formula; space group; case; method; result
monoclinic RhSi; P2_1/c, #14; -; HSE12s; DOS near EF (about ±0.2 eV) 0.050 states/eV per atom
tetragonal Ga2AlAs3; I-4m2, #119; ε_biax = +2% in the (001) plane, all other strains zero; N12; "strain energy per atom 8.055 meV per atom; mean in-plane normal stress in the tension-positive convention 2.974 GPa"